r2SCAN+U+rVV10 predicts that Cs₃Tl₃VBr₈ in R3̄m has an average on-site plus induced spin moment μs per V of 3 Bohr magnetons.